| Compound | Space group | Case | Theory | Remark | N(E) within ~0.4 eV of EF [states/eV per atom] |
|---|---|---|---|---|---|
| ordered Zn0.25Hg0.75P2 | C2/m | (100) biaxial strain, ε∥ = +1.5%, ε⊥ = 0 | MS-PBEl | doubtful: a control may not isolate what it is meant to, or may not be quite as described | 0.156 |
| C14H8AuSb6O2 | P-1 | at 3 GPa | LDA | - | 0.100 |